crystal & space group & system & theory & remark & E$_{f}$ [eV] \\
\hline
BaScB$_{2}$O$_{6}$ & R$\bar{3}$, rhombohedral & neutral scandium self-interstitial (Sc$_{\mathrm{i}}$), 30-atom cell, from the pure elements & GGA-PBEsol & - & -8.51 \\
Cs2Mn3Te4 & Ibam & neutral Cs vacancy, 36-atom cell, from the pure elements & GGA-PBEsol & not the ground state; doubtful: it relaxed to a cell whose proportions differ from the given one's by over 8% & 2.22 \\